r2SCAN predicts that PaIrSn (F-43m) has a mean atomic volume of 24 Å³/atom.
r2SCAN predicts that monoclinic FePd6 (C2/m, no. 12) has a mean atomic volume of 15 Å³/atom.
r2SCAN gives K2GeH2 (P-1) a mean atomic volume of 30 Å³/atom.
r2SCAN predicts that monoclinic Si2As2O7 (C2, no. 5) has a mean atomic volume of 16 Å³/atom.
r2SCAN predicts that rhombohedral PdSi12As6 (R-3, no. 148) has a mean atomic volume of 21 Å³/atom.
r2SCAN predicts that ScZrTc3Ru (P63mc) has a mean atomic volume of 17 Å³/atom.
HSE06 gives monoclinic Pt2SnO6 (C2/m, no. 12) a mean atomic volume of 12 Å³/atom.
r2SCAN predicts that rhombohedral Cs4Sr4(AsO3)3(BO3) (R3, no. 146) has a mean atomic volume of 22 Å³/atom.
HSE06 gives cubic Ge3P4 (P-43m, no. 215) a mean atomic volume of 20 Å³/atom.
rev-vdW-DF2 gives rhombohedral SbTe (R-3m, no. 166) a mean atomic volume of 34 Å³/atom.
r2SCAN gives hexagonal LiAlSi3C4 (P6_3mc, no. 186) a mean atomic volume of 10 Å³/atom.
r2SCAN gives tetragonal CuAl4As3Te2 (I-4m2, no. 119) a mean atomic volume of 25 Å³/atom.
r2SCAN gives RhAlSi6 (R-3) a mean atomic volume of 16 Å³/atom.
r²SCAN+D4 predicts that Hf3C2 (P-3m1) has a mean atomic volume of 15 Å³/atom.
r²SCAN+rVV10 gives monoclinic IrSb2 (P2_1/c, no. 14) a mean atomic volume of 22 Å³/atom.
r2SCAN predicts that rhombohedral Hf8Tl3PbC4 (R-3m, no. 166) has a mean atomic volume of 18 Å³/atom.